When substitutional thallium on the germanium site in TiRuFeGe [No. 216] (1 in 8) is calculated with PET-OMat-S (machine-learned potential), the substitution energy E_sub is 2.8 eV.
We ran r²SCAN on substitutional tantalum on the titanium site (site 2 of 2) in Ti₃SnC [No. 12] (1 in 18) and found that its substitution energy E_sub is 0.9 eV.
When substitutional nickel on the iridium site in IrP₂ [No. 14] (1 in 12) is calculated with r²SCAN, the substitution energy E_sub is 1.9 eV.
We ran PET-OMat-S (machine-learned potential) on a substitutional scandium impurity (14-fold site) in omega-Ti (1 in 36) and found that its substitution energy E_sub is 0.3 eV.
When substitutional arsenic on the tellurium site (next to 4 Cd) in ordered Cd₀.₇₅Hg₀.₂₅Te [No. 38] (1 in 16) is calculated with r²SCAN+D3(BJ)-ATM (remark: doubtful: it includes the strain energy of another functional's geometry), the substitution energy E_sub is 1.5 eV.
When substitutional niobium on the hafnium site in ScHfRuCo [No. 99] (1 in 8) is calculated with r²SCAN, the substitution energy E_sub is 0.7 eV.
When substitutional silicon on the indium site in Sr₃InCrO₆ [No. 167] (1 in 4) is calculated with PBEsol (remark: not the ground state), the substitution energy E_sub is -0.3 eV.
When substitutional cadmium on the aluminum site (site 2 of 3) in ordered In₀.₂Ga₀.₂Al₀.₆P [No. 1] (1 in 12) is calculated with mBEEF (remark: doubtful: it includes the strain energy of another functional's geometry), the substitution energy E_sub is 2.3 eV.